{"compound": "(101) PaSn4 surface", "space_group": "I4/m, No. 87", "method": "PBEsol", "E_surf [J/m²]": 0.85}
{"compound": "Pt2Au4Ga", "space_group": "I4/mmm", "method": "r2SCAN", "ρ(300 K) for 8 nm × 8 nm wire from r2SCAN [μΩ·cm]": 18.2}
{"compound": "As2Be2Mg", "space_group": "P-3m1, No. 164", "method": "HSEsol", "theoretical Eg [eV]": 0.94}
{"compound": "BeGa2GeN4", "space_group": "I-42m", "method": "r2SCAN+rVV10", "shear elastic modulus [GPa]": 129, "modulus of elasticity [GPa]": 319}
{"compound": "Mo3O6W", "space_group": "R3, No. 146", "method": "r2SCAN+U", "theoretical min. direct gap [eV]": 3.01}
{"compound": "Ge3Y", "space_group": "Cmcm, No. 63", "method": "LDA", "bulk modulus K [GPa]": 89}
{"compound": "Ti5O9", "space_group": "P-1", "method": "r2SCAN+U", "wavenumber of the softest optical phonon [cm⁻¹]": 125}
{"compound": "CuLi2Si2", "space_group": "I41/amd, No. 141", "method": "r2SCAN", "density ρ [g cm⁻³]": 3.14, "ΔE vs. competing phases [meV atom⁻¹]": 255, "cohesion energy [eV atom⁻¹]": 3.25, "density of states at the Fermi level [per eV per atom]": 0.27}